{"formula": "YRhPtPd", "sg": "Pmmm", "xc": "HSE06", "speed of sound (shear waves, polycrystal) [km s⁻¹]": 2.355, "θ_D from the mean sound velocity [K]": 306.7}
{"formula": "MnNi2CuN", "sg": "P4/mmm", "xc": "PBEsol", "remark": "not the ground state", "speed of sound (shear waves, polycrystal) [km s⁻¹]": 2.859, "θ_D from the mean sound velocity [K]": 437.7}
{"formula": "Cu2TlAlSe2S2", "sg": "P1", "xc": "SevenNet-l3i5 (machine-learned potential)", "speed of sound (shear waves, polycrystal) [km s⁻¹]": 1.905, "θ_D from the mean sound velocity [K]": 226.5}
{"formula": "Sc4Pt4BiSb3", "sg": "P-43m", "xc": "PET-OMAD-S (machine-learned potential)", "speed of sound (shear waves, polycrystal) [km s⁻¹]": 2.301, "θ_D from the mean sound velocity [K]": 276.1}
{"formula": "TiAlGe", "sg": "P-62m", "xc": "PBEsol", "speed of sound (shear waves, polycrystal) [km s⁻¹]": 2.307, "θ_D from the mean sound velocity [K]": 311.3}
{"formula": "Ga4P2AsSb", "sg": "P-4m2", "xc": "r2SCAN", "speed of sound (shear waves, polycrystal) [km s⁻¹]": 3.101, "θ_D from the mean sound velocity [K]": 360.6}
{"formula": "Li6Cl2I3Br", "sg": "P1", "xc": "PET-OMAD-S (machine-learned potential)", "speed of sound (shear waves, polycrystal) [km s⁻¹]": 1.386, "θ_D from the mean sound velocity [K]": 156.5}
{"formula": "B2NP", "sg": "Pmn2_1", "xc": "PBEsol", "speed of sound (shear waves, polycrystal) [km s⁻¹]": 7.967, "θ_D from the mean sound velocity [K]": 1275}